Ga₂TeSe [R3m, #160], at p = 1 GPa
functional: PBE+D3(BJ)
ΔV/V0: -3.128 %

AlB₇P₈ [P6̄m2, #187], at p = 3 GPa
functional: PBE+D3(BJ)
ΔV/V0: -7.399 %

CdSnO2 [P4/nmm], at 1.5 GPa
functional: r²SCAN
ΔV/V0: -2.701 %

Sb₂S₂Te [I4/mmm, #139], at p = 8 GPa
functional: PBEsol
ΔV/V0: -9.971 %

BiIn₃Ni₈ [P6̄m2, #187], at p = 6 GPa
functional: PBE
ΔV/V0: -4.110 %

zinc silicon nitride [P6̄m2, #187], at p = 4 GPa
functional: rev-vdW-DF2
ΔV/V0: -5.211 %

GeSb₂Se₂Te₂ [R3̄m, #166], at p = 1 GPa
functional: PBEsol
ΔV/V0: -1.700 %

SnIn₃Pd₈ [P6̄m2, #187], at p = 8 GPa
functional: r²SCAN
ΔV/V0: -4.622 %

Pb₅C₃Ge₂ [P3m1, #156], at p = 4.5 GPa
functional: rev-vdW-DF2
ΔV/V0: -7.072 %

Al₃Cu₄Ru₃ [Pm, #6], at p = 10 GPa
functional: r²SCAN
ΔV/V0: -4.834 %

MgIn2GeO6 [P-6m2], at 6 GPa
functional: LDA
ΔV/V0: -3.205 %

AlIn₂As₂Sb [P3m1, #156], at p = 2 GPa
functional: PBEsol
ΔV/V0: -3.379 %

HfAl₂SnO₆ [P4/mmm, #123], at p = 4 GPa
functional: PBE
ΔV/V0: -1.957 %

ScInN₂ [P3m1, #156], at p = 12 GPa
functional: PBEsol
ΔV/V0: -11.69 %

Ga₂NP [P3m1, #156], at p = 5 GPa
functional: PBEsol
ΔV/V0: -4.042 %

Ni₂KPBr [I4mm, #107], at p = 4 GPa
functional: PBE
ΔV/V0: -7.878 %

AlScLa₂O₆ [P4/mmm, #123], at p = 6 GPa
functional: PBE
ΔV/V0: -3.219 %

GaAg₂ [P6̄2m, #189], at p = 1.5 GPa
functional: PBEsol
ΔV/V0: -1.328 %

PbSb2O6 [P-31m], at 3 GPa
functional: PBE
ΔV/V0: -3.286 %

Mo₂Ta₂O₁₁ [R3̄m, #166], at p = 2 GPa
functional: PBE+D3(BJ)
ΔV/V0: -5.104 %

RhCo [P4/mmm, #123], at p = 3 GPa
functional: PBE
ΔV/V0: -1.351 %

Ge₂C₃ [R3̄m, #166], at p = 3 GPa
functional: rVV10
ΔV/V0: -3.030 %

PbZnSe2 [R3m], at 4.5 GPa
functional: PBEsol
ΔV/V0: -9.275 %

SnBi2Sb2Te7 [P-3m1], at 1.5 GPa
functional: PBE+D3(BJ)
ΔV/V0: -3.203 %